First-principles data

KCuSbBr6 (C2, #5) / r2SCAN+rVV10 / m*_h (6° off [101]) 1.5 m_0 / effective mass of holes in the b direction 2.2 m_0 / m*_h (3° off [10−1]) 7.9 m_0
C9H9F3N4O4 (P-1, #2) / r2SCAN+rVV10 / m*_h (17° off [1−10]) 5.1 m_0 / m*_h (11° off [110]) 6.7 m_0
Ra3TiTa2O9 (P-1, #2) / r2SCAN+U / m*_h (24° off [01−1]) 1.4 m_0 / m*_h (14° off [011]) 4.0 m_0 / valence-band hole effective mass at an angle of 6° to the reciprocal axis a* 17 m_0
C10H8N6O4Tl2 (P21/c, #14) / r2SCAN+rVV10 / effective mass of holes in the b direction 6.5 m_0 / m*_h (3° off [10−1]) 20 m_0
K3ScS3 (C2/m, #12) / r2SCAN+rVV10 / m*_h (11° off [101]) 3.9 m_0 / effective mass of holes in the b direction 7.1 m_0 / m*_h (18° off [10−1]) 29 m_0
Ra3Gd2MoO9 (P-3m1) / r²SCAN / in-plane (ab) hole effective mass 1.3 m_0 / hole effective mass along c 1.7 m_0
Ca2MnP2 (Ibam, #72) / r²SCAN / effective mass of holes in the b direction 0.81 m_0 / hole mass along the a-axis 2.9 m_0 / hole effective mass along c 3.8 m_0
KCuFe2Cl8 (P-3, #147) / r2SCAN+U+rVV10 / in-plane (ab) hole effective mass 37 m_0
K2Hf(BO3)2 (R-3m, #166) / r²SCAN / in-plane (ab) hole effective mass 1.2 m_0 / hole effective mass along c 33 m_0
C10H22N4O10 (C2, #5) / r2SCAN+rVV10 / effective mass of holes in the b direction 7.1 m_0 / hole effective mass along c 15 m_0
BaSiH6 (R-3m, #166) / r²SCAN / in-plane (ab) hole effective mass 1.2 m_0 / hole effective mass along c 0.72 m_0
Rb2SnBr2Cl2 (I4/mmm, #139) / r2SCAN+rVV10 / in-plane (ab) hole effective mass 0.14 m_0